Calculated properties

Formula & Space group & Case & Theory & Remark & Result \\
\hline
SnTeS$_{4}$ & P1 & - & GW (G₀W₀@r2SCAN) & - & calculated band gap 1.86 eV \\
V$_{4}$AuAlC$_{2}$ & P$\bar{6}$m2 & - & r2SCAN meta-GGA & - & volume 12.1 Å³/atom \\
Co2Ga2Se5 & P-3m1 & - & BEEF-vdW & - & formation energy -0.33 eV/atom \\
SrBaHfVO$_{6}$ & F$\bar{4}$3m & - & r2SCAN meta-GGA & - & calculated band gap 0.00 eV \\
NaLi$_{2}$CrF$_{6}$ & R$\bar{3}$ & keeping the NaLi$_{2}$MoF$_{6}$ lattice & DFT (PBEsol) & - & largest spin moment on one atom 2.811 μB \\
Cs2CdSnTeSe3 & Cmc21 & - & r2SCAN meta-GGA & - & formation energy -0.96 eV/atom \\
K$_{2}$Au$_{2}$HfTe$_{4}$ & C222 & - & r2SCAN meta-GGA & doubtful & electron effective mass 0.39 m_e \\
CSe2 & Pa-3 & at 1.5 GPa & DFT-LDA & - & volume 23.4 Å³/atom \\